{"compound": "pristine RuAl (110) facet", "system": "Cl atom (in Cl2MoO2; bonded to Mo) of reacted MoO2Cl2 (split into Cl2MoO (on Al and Ru) and O (on Al and Ru)), θ = 1.00 nm⁻²", "method": "PBEsol ΔSCF on r²SCAN+rVV10 geometries", "remark": "its lab check passed, but had no case like this; other products may be lower", "Cl 2p3/2 XPS peak position on a Fermi-referenced binding-energy scale calibrated with one measured line [eV]": 198.24}
{"compound": "rhombohedral antimony tritelluride", "space_group": "R3̄m, no. 166", "system": "nitrogen atom occupying a tellurium lattice site (N_{Te}), Wyckoff 6c, CN = 3 (Sb), d_avg = 3.00 Å, μi = μi(elemental phase)", "method": "r²SCAN+rVV10 with HSE06 band edges", "remark": "an unsure finite-size correction; not checked against measurements", "formation energy for EF in the middle of the band gap [eV]": 1.98, "q minimizing the formation energy E_f(q) at EF = Eg/2 above the VBM [e]": -1}
{"compound": "gas-phase dissociative ionization e⁻ + Ir(MeCp)(chd) → Ir(chd)⁺ + MeCp + 2 e⁻", "system": "chd: 1,3-cyclohexadiene", "method": "B2GP-PLYP-D3(BJ)//ωB97X-D3(BJ)", "remark": "not checked against measurements", "thermochemical threshold Eth(0 K) [eV]": 11.70}
{"compound": "isolated system of one neutral titanium atom and one neutral rubidium atom", "system": "pair potential normalized to the Coulomb repulsion of the bare nuclei, lowest electronic state obtained", "method": "scalar-relativistic r²SCAN", "remark": "not checked against measurements; r2SCAN's free Ti atom has a configuration that isn't the lowest in CCSD(T)", "screening function φ(1 Å)": 0.0112, "screening function φ(1.1 Å)": 0.00824, "screening function φ(1.2 Å)": 0.00610, "screening function φ(1.3 Å)": 0.00450, "screening function φ(1.4 Å)": 0.00330, "screening function φ(1.5 Å)": 0.00242}
{"compound": "diamond cubic elemental silicon", "system": "gallium–iron complex (Ga_{Si}–Feᵢ), charge +1, spin 2, about Cs symmetry, nucleus: Si with 4 Si at 2.36 to 2.42 Å and 1 Fe at 2.72 Å, 2.72 Å from the atom with the most spin", "method": "DFT-HSE06", "remark": "the isotropic part lacks core polarization", "²⁹Si HFC Axx (principal value of smallest magnitude) [MHz]": -4.18, "median-magnitude eigenvalue of A(²⁹Si) [MHz]": -5.25, "²⁹Si HF tensor principal value Aii (largest in magnitude) [MHz]": -8.93}
{"compound": "F transfer from adsorbed SiF₂I to the Ni/Si-terminated NiSi(010) surface (unit cell with b < a < c) to give SiFI* and F*", "method": "optB88-vdW//rev-vdW-DF2", "remark": "not checked against measurements", "ΔE_rxn (species adsorbed separately) [eV]": -0.57}
{"compound": "amorphous InGaZnO_x (In/Ga/Zn molar ratio 3/1/2)", "system": "Zn atom (bonded to 4 O at 1.93 to 2.12 Å), pristine structure from quench run 2", "method": "r²SCAN with semicore states", "remark": "such values missed their lab check; a learned potential made the glass; the sign means little, as η is near 1", "C_Q (e²qQ/h) of ⁶⁷Zn [MHz]": -20.4}
{"compound": "a-InZnO (In:Zn = 1:3)", "system": "Zn atom (neighbours O at 1.96, 1.98, 1.99 and 2.05 Å; nearest metal Zn at 2.86 Å; 3.84 Å from the defect) at interstitial H (charge 0; as H on metal; nearest metals Zn at 1.9 Å, Zn at 2.2 Å, Zn at 2.7 Å, Zn at 2.7 Å and Zn at 2.9 Å)", "method": "HSE06 on r²SCAN geometries", "remark": "a learned potential made the glass; this form is never the stable one in HSE06", "spin-up minus spin-down s-electron count in the atomic PAW sphere [electrons]": 0.000, "p-projected spin density integrated over the atomic PAW sphere [electrons]": 0.003, "nd↑ − nd↓ in the atom's PAW sphere [electrons]": 0.003}
{"compound": "amorphous Al2O3 with 7.2 F per nm²", "system": "surface Al atom (bonded to 6 O; 5.5 Å below the adsorbate-free surface's top heavy atom) beside reacted XeF2 (split into Xe (with no bond to the surface) and 2 × F (on Al)), coverage 0.90 per nm²", "method": "HSE06 ΔSCF on r²SCAN+rVV10 geometries", "remark": "its lab check passed, but had no case like this; one small patch, and a learned potential made the glass; the surface is metastable, as it has a lower form; other products may be lower", "EB(Al 2p3/2) − EB(substrate Al 2p3/2) [eV]": -0.30}
{"compound": "CH2 adsorbed on Ru(10-15)", "method": "rev-vdW-DF2", "remark": "this method missed its lab check", "ΔEf [CH₄(g)/H₂(g) reference] [eV]": 0.35}
{"compound": "Ni2ZnGe", "space_group": "Fm-3m", "method": "PBEsol + Boltzmann transport with electron-phonon scattering", "remark": "the same calculation in r2SCAN missed its lab check on Hall coefficients for a constant mean free path", "ordinary Hall effect (OHE) coefficient at 295 K (weak field, negative for electrons) [×10⁻¹⁰ m³/C]": 0.771, "lattice-scattering-limited Hall mobility at 295 K [cm² V⁻¹ s⁻¹]": 4.7}
{"compound": "gaseous Ba", "system": "name: barium atom", "method": "ωB97M-V//ωB97X-D3(BJ)", "remark": "not checked against measurements", "adiabatic ionization potential [eV]": 5.25}